Calculated properties

GaY3S6 (space group Cmc2_1) / r2SCAN / isochoric specific heat capacity (298 K) 0.430 J g⁻¹ K⁻¹
SrB2O4 (space group P21/c) / r2SCAN / isochoric specific heat capacity (298 K) 0.563 J g⁻¹ K⁻¹
kalicinite (KHCO3) / r2SCAN+rVV10 / isochoric specific heat capacity (298 K) 0.849 J g⁻¹ K⁻¹
RbSrCO3F (space group P-6m2) / r2SCAN / isochoric specific heat capacity (298 K) 0.513 J g⁻¹ K⁻¹
Nb2CoBaO8 (space group P-1) / r2SCAN+U / isochoric specific heat capacity (298 K) 0.439 J g⁻¹ K⁻¹
HgMgS2 (space group R3m) / r2SCAN / isochoric specific heat capacity (298 K) 0.314 J g⁻¹ K⁻¹
orthorhombic K3SbS4 / r2SCAN+rVV10 / isochoric specific heat capacity (298 K) 0.507 J g⁻¹ K⁻¹
VTi2O5 (space group C2/c) / r2SCAN+U / isochoric specific heat capacity (298 K) 0.659 J g⁻¹ K⁻¹